AlAuGeSe₄ [I4̄] by HSE06 → calculated direct band gap 1.901 eV
SiSb₄Te₇ [P3̄m1], ε_biax = +2.4% in the (0001) plane, all other strains zero by HSE06 → calculated direct band gap 0.579 eV
hexagonal GaInO₃, +2.25% shear deformation between [112̄0] and [0001] by PBEsol → calculated direct band gap 1.798 eV [expt.: unstrained GaInO3 (β-Ga2O3 type, C2/m): band gap 3.3 eV (approximate)]
Sc₄SrBaO₈ [F4̄3m] by GW (G0W0 from r2SCAN) → calculated direct band gap 5.861 eV